InGaZnO4 in a low-density amorphous state at 5.24 g/cm³, O atom (bonded to 1 Ga and 2 Zn; 3.54 Å from the defect) at interstitial H (charge +1; as a hydroxyl; nearest metals Ga at 2.4 Å, Ga at 2.5 Å, Zn at 2.9 Å, Zn at 3.1 Å and Ga at 3.2 Å); r²SCAN (remark: not checked against measurements; a learned potential made the glass; without the cell's charged background, about 0.2 eV higher per unit of positive charge; with the core hole its sign may differ); initial-state O 1s binding-energy shift (relative to its element's mean in the defect-free film): -0.61 eV; initial-state O 1s binding-energy shift (relative to the same atom without the defect): 0.33 eV
lone nickel atom on a free-standing one-layer 1T-PtS2 membrane with two S vacancies, one in each face and as near each other as possible; RPBE on r²SCAN+rVV10 geometries (remark: not checked against measurements; the empty opening is metastable; assumes that the spin changes freely; leaving the opening costs more); barrier to pass through the sheet from where it lands: 1.08 eV
Cp overlayer on the (111) face of iridium, surface cell area 1.61 nm²; rev-vdW-DF2 (remark: not checked against measurements); mean formation energy per adsorbate (4.3 per nm², against CH4(g) and H2(g)): 5.05 eV
D022 Al3Nb(112) / 7 atomic planes of N-terminated rock-salt TiN(111) / D022 Al3Nb(112) junction, bottom layer first, near-coincidence cell with 3, 10 and 3 surface unit cells, strain no more than 3.1%, twist angles between neighbouring crystals' close-packed directions θ_1 = 28°, θ_2 = 28°, parallel lead orientations (no twin); RPBE (remark: the same calculation in r2SCAN missed its lab check; an idealized interface; a lower structure may exist); work of adhesion (between the TiN and the upper Al3Nb): 2.49 J/m²
bare TiN(100) slab, bis(ethylbenzene)molybdenum adsorbed on a full inhibitor layer of butanethiol (bound by BuSH → C4H9S* + ½ H2; 5.6 per nm²), supercell area 1.78 nm², p_gas = 10 Pa; transition-state theory on r²SCAN+rVV10 (remark: not checked against measurements; a structure isn't fully relaxed; its electronic state is in doubt; the reference layer relaxed to a lower form; with estimated vibrations); log10 of the equilibrium fractional coverage by the intact molecule, ignoring reactions (250 °C): -9.7
α-cristobalite SiO2(101) with 4.9 F per nm², etch step (*O)2SiF2 + HF(g) + H2O(g) → (*O)SiF3 + *OH + H2O(g) (HF breaking the Si-O back bond, with H2O as the proton's relay; once the site has reacted with 1 HF), 1.63 nm² cell; r²SCAN+rVV10; length of the new Si-F bond in the product: 1.58 Å; length of the new O-H bond in the product: 0.96 Å
dissociative attachment of a free electron to Sb(CF3)Cl2 (gas phase, products Sb(CF3)Cl⁻ and Cl); CCSD(T)//ωB97X-D3(BJ) (remark: not checked against measurements); thermochemical threshold energy at 0 K: 1.14 eV
Si_Hf at the head-to-tail 90° (011) DW in o-HfO2 (Pca21), twin law (a,c,b) exchanging the b and c axes, defect in the 0 charge state at (0.5, 0.5, 0) of the nonpolar parent structure, one every 74 Å² of wall, wall migration path keeping each O in its own cation tetrahedron; r²SCAN on r²SCAN+rVV10 geometries (remark: not checked against measurements; the wall slides freely from some places; only estimated from the clean wall's barrier); highest overall climb for the wall to pass the defect (easier direction): 1.079 eV; highest overall climb for the wall to pass the defect (harder direction): 1.085 eV